Calculated properties

Task: estimate the r²SCAN+rVV10 result for the band of the symmetric C-H stretch of CH3 bonded to Sn (3 modes per cell) at the reacting site before the step O-SnMe3* + H2O → O-SnMe2(OH)* + CH4 (earlier: SnMe4 binds at O-H and loses Me as CH4) on amorphous InGaZnO4 with 6.9 OH per nm² (1.2 nm² cell) (remark: not checked against measurements; one small patch, and a learned potential made the glass).
Answer: surface-normal component of the infrared intensity per cell 7.3 km/mol

Q: What does r²SCAN give for an O atom (bonded to 3 In; to 4 In without the defect; 2.52 Å from the defect) at interstitial H (charge -1; as H on metal; nearest metals Ga at 1.6 Å, In at 2.5 Å, In at 2.8 Å, In at 3.0 Å and Ga at 3.2 Å) in indium gallium oxide (amorphous, 2 In per 1 Ga) (remark: such values missed their lab check; a learned potential made the glass; usually not the lowest form at this charge)?
A: The C_Q(¹⁷O) is 2.76 MHz and the η (EFG) is 0.63.

Task: estimate the DLPNO-CCSD(T)/CBS//B3LYP-D4 plus ωB97M-V/SMD solvation result for the aqueous cleavage of the In-N bond of [In(OH)3-NH2]⁻ (a cluster model of InN in an alkali) by HF (3 further explicit waters, etchant at 1 mol/L, a path on which the metal first binds the new group) (remark: this method missed its lab check; includes the metal's uptake of water; the metal may hold too few waters).
Answer: relative Gibbs energy of the post-reaction complex (25 °C, separated reactants as zero) -66.5 kJ/mol

Task: estimate the ωB97M-V/C-PCM//B3LYP-D4 result for the aqueous cleavage of the Si-O bond of SiF-O at a corner of the cube Si8O12, whose other corners bear H (a cluster model of SiO2) by HF with H3O⁺ (3 additional explicit water molecules, 1 M preassociated etchant, associative pathway) (remark: this method missed its lab check).
Answer: activation free energy at 25 °C (largest rise from the reactants or any earlier minimum) 89.0 kJ/mol and log₁₀(k_TST/s⁻¹) per bond (25 °C, [preassociated etchant] = 1 M) -2.8

Task: estimate the r²SCAN ΔSCF on r²SCAN+rVV10 geometries result for an F atom (bonded to Mo; F-Mo 1.80 Å; one of 2 alike) of intact adsorbed MoF6 on fluorinated monoclinic HfO₂(001) surface with 7.6 bridging F atoms per nm² (surface coverage 0.95 nm⁻²) (remark: not checked against measurements; one of several forms of this termination; the surface is metastable, as it has a lower form; partly dissociated, with a bond stretched by over 18%; at best metastable, as a reacted form is lower; less sure, as electrons probably drifted into a level that the hole pulls down).
Answer: F 1s core-level shift (CLS) from the line of F bound to Mo in gas-phase MoF₆ -1.22 eV and electronic relaxation part of the fluorine 1s XPS shift, referenced to F attached to Mo in MoF₆ vapour -1.60 eV

Q: What does r²SCAN on r²SCAN+rVV10 geometries give for a Cl atom (bonded to Si of the surface) of reacted ZrCl4 (split into Cl3Zr (on Si) and Cl (on Si)) on bare silicon (111) in the adatom and rest-atom (2×2) reconstruction (surface coverage 0.65 nm⁻²) (remark: the real surface's full reconstruction is left out; other products may be lower)?
A: The net Bader charge of the chlorine atom in the ground state is -0.76 e, the Bader charge of Cl with the core hole (hole charge included) is -0.04 e and the number of electrons gained by the adsorbate on core-hole formation from Bader analysis, which overestimates the charge transfer is 0.22.

Task: estimate the r²SCAN result for an O atom (neighbours In at 2.04 Å (which has 6 O), In at 2.05 Å (5 O), In at 2.11 Å (5 O)) in indium zinc oxide (amorphous, 2 In per 1 Zn) (undefected host, quenched structure no. 8) (remark: not checked against measurements; a learned potential made the glass).
Answer: ΔE_B(O 1s, initial state) with respect to the pristine-film O average -0.46 eV

Task: estimate the r²SCAN-D4//ωB97X-D3(BJ) result for the gas-phase reaction Ru(tmm)(CO)2 + C6H5OH → RuH(OC6H5)(tmm)(CO)2 (second reactant: a molecular model of a phenolic hydroxyl; surface modeled: an oxidised carbon mask, or a resist; tmm: trimethylenemethane) (remark: not checked against measurements; a species has a lower, rearranged form; a species is a high-lying triplet, not what would really form).
Answer: molar reaction enthalpy Δ_rH at T = 298 K 88.7 kJ/mol

Q: What does DD-PBE0 on HSE06 geometries give for a N–Ag defect pair (N(O)–Ag(Zn)) in ZnO (charge +1, spin 1/2, about Cs symmetry, nucleus: O with 4 Zn at 1.93 to 2.03 Å, 4.8 Å from the atom with the most spin) (remark: this charge is never the stable one; the ground state is unsure)?
A: The ¹⁷O A_iso is 10.9 MHz, the electron–nuclear dipolar coupling constant T for ¹⁷O (A∥ = A_iso + 2T) is 4.24 MHz, the nuclear quadrupole coupling constant of ¹⁷O is -1.57 MHz and the Voronoi spin population of the atom is -0.026 electrons.

Q: What does rev-vdW-DF2 give for an ordered monolayer of the amine C4H11N (R-NH2 → RNH2*, R = butyl) on adsorbate-free θ-phase TaN(0001) with Ta as the top layer (2-molecule cell, 5.38 molecules/nm²) (remark: not checked against measurements; the uncoated surface has a lower, rebuilt form)?
A: The monolayer formation energy per molecule from the uncoated substrate and the vapor (negative values favorable) is -1.29 eV and the SAM formation energy per area vs the unfunctionalized surface and gas-phase precursor (favorable when negative) is -6.9 eV/nm².

Q: What does LC-ωPBE-D3(BJ)/SMD//B3LYP-D4 give for the Si-Si bond of SiHF-Si on an edge of an H-terminated ten-atom silicon cluster (a (100) surface model), oxidized by peroxyacetic acid in the presence of HF in water (3 additional explicit water molecules, 1 M preassociated etchant, stepwise oxidation) (remark: this method missed its lab check)?
A: The Gibbs energy change ΔG for forming the prereaction complex from the separated reactants at 25 °C is 15.4 kJ/mol, the Gibbs free energy of the intermediate (adduct) relative to the separated reactants at 25 °C is 47.1 kJ/mol, the Gibbs energy at 25 °C of the second activated complex (formation of Si–O, scission of Si–Si and O–O, transfer of hydrogen) taking the separated reactants as zero is 89.4 kJ/mol and the relative Gibbs energy of the post-reaction complex (25 °C, separated reactants as zero) is -484.3 kJ/mol.

Task: estimate the RPBE//rev-vdW-DF2 result for the splitting of surface-bound Si₃H₈ into surface-bound SiH₃SiHSiH₃ and one hydrogen adatom on the Si termination of C54-TiSi₂(111) precovered with N(CH₃)₂ at an areal density of 3.7 nm⁻² (slab cell with a surface area of 1.36 nm²) (remark: an adsorbed state may be short-lived; it may split as it lands; the layer rearranges into a higher form than its reference, and a lower one may exist; the reactant is unbound in this method, so this means little).
Answer: reaction barrier measured from the adsorbed reactant 1.55 eV

Task: estimate the RPBE//r²SCAN+rVV10 result for the reaction O-Sb(NMe2)2* + O → O-Sb(NMe2)(NMeCH2)* + OH (hydrogen abstraction by a radical; following O-H* + Sb(NMe2)3 → O-Sb(NMe2)2* + HNMe2; the grafted Sb is bonded to one O of the surface) on α-cristobalite SiO₂(101) terminated by 4.9 non-geminal single silanol groups per nm² (in-plane supercell area 1.63 nm²) (remark: not checked against measurements).
Answer: ΔE_rxn from the separated reactants to the separated products -0.86 eV

Q: What does harmonic transition-state theory on optB88-vdW//rev-vdW-DF2 give for the surface reaction MoO₂I₂_ads → MoO₂I_ads + I_ads on Mo(321) with 5.4 × 10¹⁴ cm⁻² of preadsorbed I (slab cell with a surface area of 1.11 nm²) (remark: the same calculation in rev-vdW-DF2 missed its lab check on clean surfaces' barriers; the saddle has no imaginary mode on a rigid slab; the layer rearranges into a higher form than its reference, and a lower one may exist; may be too fast, as any rise to the separated fragments isn't counted)?
A: The log10 of the reactive sticking probability at 300 °C, assuming no blocking by the layer is 0.0.

Q: What does HSE06 on r²SCAN geometries give for amorphous Zr₂Al₂O₇ with one added La atom (defect charge +3, ensemble average over cells) (remark: not checked against measurements; a learned potential made the glass; a lower path may be missing)?
A: The effective migration barrier over 10 Å, measured from the lowest site is 5.91 eV.

Q: What does r²SCAN give for a self-supporting film (orientation (100), thickness 0.73 nm) of cubic PtAl [P2₁3] (6-atomic-layer slab, both surfaces Al/Pt-terminated and cut 0.92 Å above the next Al/Pt layer, ordered H adlayer on the top surface at 4.2 atoms/nm²)?
A: The adsorbate height h_H measured from the film's topmost atom is 1.54 Å and the shortest H–Pt adsorbate–substrate distance is 1.59 Å.

Task: estimate the PBEsol result for polar orthorhombic (Pca21) ZrO₂ with Ga on 3.12% of the cation sites and V on 3.12% of the cation sites (zero stress, single Zr₃₀GaVO₆₄ SQS cell, homogeneous polarization switching with polar and spacer layers interchanged) (remark: the same calculation in r2SCAN+rVV10 missed its lab check; real films switch at far lower fields).
Answer: intrinsic coercive field for forward switching, from the steepest slope of the energy path 6.6 MV/cm and intrinsic E_c from the steepest slope of the path (backward) 6.1 MV/cm

Q: What does HSE06-D3//r²SCAN+rVV10 give for WF₆/m-WO₃(001) (clean surface) (molecular adsorbate, areal density 0.92 nm⁻²) (remark: not checked against measurements)?
A: The electronic adsorption energy ΔE_ads, exothermic negative is -0.67 eV.

Q: What does r²SCAN give for chlorine interstitial defect in amorphous In-Ga-Zn oxide of metal composition In:Ga:Zn = 1:3:6 (charge -1, as a chloride ion, with Cl bonded to In at 2.55 Å, Zn at 2.58 Å, Zn at 2.64 Å) (remark: a learned potential made the glass)?
A: The ω_max of the defect (harmonic, host fixed) is 245 1/cm and the AIM charge q(Cl) of that atom is -0.68 e.

Task: estimate the LC-ωPBE-D3(BJ)/SMD//B3LYP-D4 with no outer waters result for the aqueous conversion of [Cd(CH2N5)2(H2O)4] (distorted octahedral, singlet, ligand bound by 2 ring N) to [Cd(CH2N5)2(H2O)3] (trigonal bipyramidal, singlet, ligand bound by 2 ring N) (balanced by liquid water; ligand, in any protonation state: 5-aminotetrazolate) (remark: not checked against measurements).
Answer: standard-state Gibbs free energy change (25 °C) -5.9 kJ/mol

Task: estimate the HSE06 on r²SCAN geometries result for an O atom (bonded to 2 In and 2 Zn; 3.18 Å from the defect) at interstitial H (charge +1; as a hydroxyl; nearest metals Zn at 2.4 Å, Zn at 2.4 Å, Zn at 2.6 Å, In at 2.6 Å and In at 2.9 Å) in indium zinc oxide (amorphous, 1 In per 3 Zn) (remark: such values missed their lab check; a learned potential made the glass).
Answer: C_Q(¹⁷O) 2.43 MHz

Task: estimate the PBEsol on HSE06 geometries result for a La–F defect pair (La(Zr)–F(O)) in HfZrO₄ [Pc] (polar orthorhombic phase, Hf and Zr in alternate (001) planes, charge +1, spin 1/2, on the O site with 2 Hf and 1 Zr at a mean 2.11 Å, about C1 symmetry, nucleus: La with 7 O at 2.29 to 2.94 Å and 1 F at 2.47 Å, part of the defect, 2.32 Å from the atom with the most spin) (remark: a lower, rearranged state exists).
Answer: Voronoi spin population of the atom 0.036 electrons

Q: What does r²SCAN+rVV10//rev-vdW-DF2 give for Zn(C₂H₅)₂(ads) on Zn-precovered Ru(0001) with an Zn areal density of 15.7 × 10^14 cm⁻² (slab cell with a surface area of 1.02 nm²) (remark: the same calculation in rev-vdW-DF2 missed its lab check on clean surfaces)?
A: The adsorbate binding energy (negative = attractive) is -0.78 eV.

Task: estimate the r²SCAN+rVV10 on rev-vdW-DF2 geometries result for an ordered monolayer of the phosphonic acid C10H6F17O3P (R-PO(OH)2 → RPO3H* + H*, R = 1H,1H,2H,2H-perfluorodecyl, H* on a surface anion) on (001) face of bare monoclinic ZrO₂ (1-molecule cell, 1.86 molecules/nm²) (remark: not checked against measurements; the surface may rebuild to a lower form; protons moved, so the layer isn't quite the equation's product; includes a rearrangement of the surface; the reference surface relaxed to a lower form).
Answer: monolayer formation energy per molecule from the uncoated substrate and the vapor (negative values favorable) -5.19 eV

Task: estimate the r²SCAN molecular dynamics result for the recoil ejection of Al from the surface of bare α-Al2O3(0001) (kick 50° from the outward normal at a random open azimuth to the Al atom, which has 3 Al-O bonds to the surface and is outermost, 1.37 nm² cell at 0 K, one trajectory after a recoil of 24.06 eV).
Answer: force on Al at 6.42 fs (positive back toward the surface) -0.75 eV/Å, force on Al at 11.98 fs (positive back toward the surface) 3.33 eV/Å, force on Al at 18.84 fs (positive back toward the surface) 5.25 eV/Å, force on Al at 26.41 fs (positive back toward the surface) 2.72 eV/Å, force on Al at 35.58 fs (positive back toward the surface) 2.46 eV/Å and force on Al at 45.47 fs (positive back toward the surface) 1.78 eV/Å

Task: estimate the RPBE//r²SCAN+rVV10 result for the etch step *PH2 + *PH → *P + PH3(g) (PH3 forming from PH2 and a neighbouring PH; once the site has reacted with 3 HF) on bare (110)-oriented GaP substrate (A_cell = 1.25 nm²) (remark: not checked against measurements; the initial surface may have a lower form).
Answer: E_a 0.65 eV

Q: What does HSE06 give for an N-Ga3 dangling bond near the polar Al$_{0.25}$Ga$_{0.75}$N/SiO$_{2}$ interfaces (1.0 Å into the Al0.25Ga0.75N from interface 2, the N face, (000-1), of Al0.25Ga0.75N against SiO2, total charge 0, reaction: N-H + H′2 → N-H′ + HH′) (remark: one path at one site in one model; not checked against measurements)?
A: The energy of the initial state with respect to a lone neutral passivated site and a free H₂ molecule is 0.01 eV, the TS energy vs. isolated neutral passivated site + H₂(g) is 3.47 eV and the energy of the final configuration relative to an isolated uncharged passivated centre and one H₂ molecule in vacuum is 0.01 eV.

Task: estimate the optB88-vdW//rev-vdW-DF2 result for loss of one H atom from adsorbed AlH₂I to the surface, forming AlHI* and H*, on Al-terminated NiAl(100) (remark: the same calculation in rev-vdW-DF2 missed its lab check).
Answer: reaction barrier measured from the adsorbed reactant 0.35 eV and E_TS relative to the gas-phase reactant -2.46 eV

Q: What does optB88-vdW//rev-vdW-DF2 give for O₂ adsorbed on the Ir(111) surface with 1.9 preadsorbed Cp ligands per nm² (slab cell with a surface area of 1.61 nm²) (remark: the same calculation in rev-vdW-DF2 missed its lab check on clean surfaces; an adsorbed state may be short-lived; the layer has a lower arrangement that the search missed)?
A: The adsorbate binding energy (negative = attractive) is -1.74 eV.

Q: What does r²SCAN with half a core hole give for an O atom (neighbours Ga at 1.83 Å (which has 4 O), Zn at 2.04 Å (4 O), Zn at 2.08 Å (4 O), Zn at 2.23 Å (5 O); 3.88 Å from the defect) at an O vacancy (charge +2; the missing O was bonded to 4 Zn; nearest metals Zn at 1.6 Å, Zn at 1.9 Å, Zn at 2.2 Å, Zn at 2.5 Å and Zn at 3.1 Å) in gallium zinc oxide (amorphous, 1 Ga per 5 Zn) (broadened by 1 eV, energy scale aligned to the experimental peak of ZnO) (remark: not checked against measurements; a learned potential made the glass; includes a lasting rearrangement of the glass)?
A: The σ_peak (O K-edge absorption, 1st of 4 peaks) is 1.15 Mb, the cross section at the 2nd of 4 maxima in the O K-edge NEXAFS is 1.03 Mb, the O K-edge NEXAFS cross section at the 3rd of 4 maxima is 0.80 Mb and the peak absorption cross section σ_peak at the oxygen K edge (4th peak out of 4) is 0.71 Mb.

Task: estimate the PW6B95-D3(BJ)//ωB97X-D3(BJ) result for the gas-phase ligand exchange MoO2I2 + BCl3 → MoO2ClI + BCl2I (remark: not checked against measurements; a lower saddle may exist).
Answer: TS enthalpy at 298 K relative to separated reactants (singlet pathway, step 2 of 2) 60.5 kJ/mol

Task: estimate the PBEsol result for a CuInP2S6-type monolayer of CuBiP2Se6 in its polar form (the polar form is taken with its dipole pointing up, doped by two symmetric gates, carriers at 300 K, atoms held fixed) (remark: not checked against measurements; rough if the carriers fill a light pocket).
Answer: Fermi level relative to the valence band maximum at a hole density of 10×10¹³ cm⁻² -30 meV, Fermi level relative to the valence band maximum at a hole density of 3×10¹³ cm⁻² 19 meV, Fermi level relative to the valence band maximum at a hole density of 1×10¹³ cm⁻² 52 meV, Fermi-level offset E_F − E_c at an n-type sheet carrier concentration of 1×10¹³ cm⁻² 146 meV and Fermi-level offset E_F − E_c at an n-type sheet carrier concentration of 3×10¹³ cm⁻² 317 meV